Simulation summary

Q: What does the study of doping limits (r²SCAN+rVV10, against HSE06's band edges) give for rhombohedral SmZnPO in R3̄m?
A: The n-type doping limit below the conduction-band bottom is 0.51 eV, the p-type doping limit above the valence-band top is -0.70 eV and the lower doping limit is -0.70 eV.